With PET-OMat-S (machine-learned potential), we obtain for Ti$_6$CN$_3$(100) (space group P2$_1$/m) (8.0 Å thin film) a surface energy of 2.27 J m-2.
With DFT-HSE06, we obtain for FrAgF$_5$(100) (space group C2/m) (4.4 Å thin film) (remark: doubtful: it includes the strain energy of another functional's geometry) a surface energy of 0.06 J m-2.
With DFT-r2SCAN, we obtain for LaAgSeTe(11$\bar{2}$0) (space group R$\bar{3}$m) (11.8 Å thin film) a surface energy of 0.45 J m-2.
With DFT-r2SCAN, we obtain for Sr$_3$RhN$_3$(0001) (space group P6$_3$/m) (10.5 Å thin film) a surface energy of 0.76 J m-2.
Calculations on potassium metatantalate(11$\bar{2}$0) (space group R$\bar{3}$) (10.9 Å thin film) with rev-vdW-DF2 (remark: doubtful: it includes the strain energy of another functional's geometry) yield a surface energy of 0.66 J m-2.
With DFT (LDA), we obtain for Sc$_5$ZrN$_6$(010) (space group C2/m) (14.3 Å thin film) (remark: doubtful: it includes the strain energy of another functional's geometry) a surface energy of 3.06 J m-2.
Calculations on lithium aluminum diselenide(010) (space group Pna2$_1$) (16.5 Å thin film) with DFT-PBEsol yield a surface energy of 0.50 J m-2.
Calculations on CuIn(10$\bar{1}$0) (space group P6/mmm) (10.7 Å thin film) with DFT-r2SCAN yield a surface energy of 0.99 J m-2.
Calculations on cerium disulfide(100) (space group P4/nmm) (8.0 Å thin film) with r²SCAN+SOC (remark: doubtful: it includes the strain energy of another functional's geometry) yield a surface energy of 0.30 J m-2.
Calculations on Mg$_2$Cd$_3$STe$_4$(100) (space group Imm2) (6.7 Å thin film) with PBEsol+D3(BJ) (remark: doubtful: it includes the strain energy of another functional's geometry) yield a surface energy of 0.58 J m-2.
Calculations on Ca$_3$Cu$_4$Si$_2$(010) (space group C2/m) (8.0 Å thin film) with DFT-HSE06 (remark: doubtful: it includes the strain energy of another functional's geometry) yield a surface energy of 1.00 J m-2.
Calculations on Ru$_2$Ir$_2$CuAl$_3$(10$\bar{1}$0) (space group R$\bar{3}$m) (4.9 Å thin film) with DFT-HSE06 (remark: doubtful: it includes the strain energy of another functional's geometry) yield a surface energy of 2.86 J m-2.
With DFT-r2SCAN, we obtain for Sc$_5$Sb$_4$S(110) (space group I4/mmm) (11.4 Å thin film) a surface energy of 0.48 J m-2.
Calculations on Mg$_3$S$_2$Se(100) (space group Immm) (7.4 Å thin film) with DFT-r2SCAN yield a surface energy of 0.88 J m-2.
Calculations on the (11-20) surface of LaNi2Ga (space group R-3m) (12.4 Å film) with MS-B86bl (remark: doubtful: it includes the strain energy of another functional's geometry) yield a surface energy of 1.32 J m-2.
With MACE-MPA-0 (machine-learned potential), we obtain for CsCNSe(100) (space group Pnma) (8.1 Å thin film) a surface energy of 0.15 J m-2.